DFT results

According to r2SCAN meta-GGA, Sr2Zn3Al4Si [P-4m2] has a volume-normalized absorption cross section of a small nanosphere in water (400–700 nm) of 11 μm²/μm³ and a volume-normalized absorption cross section of a small nanosphere in water (700–1350 nm) of 6.5 μm²/μm³.